Simulation summary

| Compound | System | Method | Remark | Result |
|---|---|---|---|---|
| amorphous Si3N4 with 4.3 NH2 and 4.3 NH per nm² | reaction N-H* + AlHMe2 → N-AlHMe* + CH4 (AlHMe2 = hydridodimethylaluminium), 1.16 nm² cell | HSE06-D3(BJ)//r2SCAN+rVV10 | r2SCAN+rVV10 missed its lab check on barriers; a higher saddle may lie on the way; its edge-sharing tetrahedra may be unusually reactive; one patch of a glass that a learned potential made; the slab has a lower form | activation barrier relative to the adsorbed state 1.26 eV; saddle-point energy relative to the isolated reactants -0.72 eV |
| amorphous SiO<sub>2</sub> with 1.4 free OH per nm² | ligand transfer O* + TiF4 → O-TiF3* + F*, which hands F to a top Si atom (originally bonded to 4 O), surface unit cell of 1.45 nm² | HSE06-D3(BJ)//r2SCAN+rVV10 | not checked against measurements; a higher saddle may lie on the way; one patch of a glass that a learned potential made; the barrier may be largely the molecule's release from another site; the site is in a strained three-membered ring; the surface is metastable, as it has a lower form | E<sub>a</sub> from the adsorbed state 0.74 eV; ΔE<sub>TS</sub> (relative to the separated reactants) -0.21 eV; barrier height for the reverse reaction 1.79 eV |
| otherwise H-covered Si(001)-2×1 with unrebonded SB steps | reaction SiH3Cl(g) → SiH2Cl* + H* (dissociative adsorption) at two neighbouring atoms of a step's edge (bare Si and bare Si), 4.73 nm² cell | rev-vdW-DF2//r2SCAN+rVV10 | r2SCAN+rVV10 missed its lab check on barriers; a spin crossing wasn't calculated; its electronic state is in doubt | E<sub>a</sub> from the adsorbed state -0.01 eV; energy of the transition state above the separated reactants -0.30 eV; reverse activation barrier E<sub>a</sub>(rev) 2.08 eV; effective energy barrier (largest climb from any state to any later state on the path) 0.00 eV |
| W(110) with a terrace Br coverage of 0.9 nm⁻² | etch step *W + *Br → WBr(g) (the W is an adatom, and takes Br from the terrace), surface unit cell of 1.13 nm² | RPBE//r2SCAN+rVV10 | not checked against measurements; a higher saddle may lie on the way | reaction barrier 0.39 eV; reverse activation energy from the adsorbed products 0.18 eV |
| clean Si(001)-2×1 with one As atom at the nearest top-layer site of the same type, not bonded to the site | reaction AsH3(g) → AsH2* + H* (dissociative adsorption) at the two atoms of one dimer (bare Si and bare Si), surface cell area 2.36 nm² | rev-vdW-DF2//r2SCAN+rVV10 | r2SCAN+rVV10 missed its lab check on barriers; a lower path may exist; the adsorbed state is at another site | E<sub>a</sub> from the adsorbed state 0.61 eV |
| Ge(100)-2×1 with the dangling bond of every dimer atom saturated by one H | etch step (*Ge)2(*GeH)GeH + HCl(g) → (*Ge)2GeHCl + *GeH2 (HCl breaking the Ge-Ge dimer bond), 1.28 nm² supercell | rev-vdW-DF2//r2SCAN+rVV10 | r2SCAN+rVV10 missed its lab check on barriers; a lower path may exist | E<sub>a</sub> (from the adsorbed state) 1.23 eV; ΔE<sub>TS</sub> vs. isolated reactants 1.08 eV; backward barrier 1.60 eV; overall reaction barrier, taken as the greatest climb from any state to one after it 1.23 eV |
| amorphous HfO<sub>2</sub> with an OH coverage of 6.7 nm⁻² | etch step HF(g) → F (on 1 Hf) + H (on 1 O) (HF splitting its H-F bond, starting over Hf and O), surface unit cell of 1.19 nm² | ωB97M-V//r2SCAN+rVV10 | not checked against measurements; one patch of a glass that a learned potential made | E<sub>a</sub> from the adsorbed state 0.23 eV; ΔE<sub>TS</sub> (relative to the separated reactants) -0.56 eV; barrier height for the reverse reaction 0.44 eV |
| clean Ru(0001) | reaction HfCpCl3 → C5H4Cl3Hf* + H* (by C-H scission; HfCpCl3 = trichloro(cyclopentadienyl)hafnium), 1.01 nm² surface unit cell | optB88-vdW//r2SCAN+rVV10 | r2SCAN+rVV10 missed its lab check on barriers; the adsorbed molecule has a nearly broken bond | activation barrier relative to the adsorbed state 1.14 eV |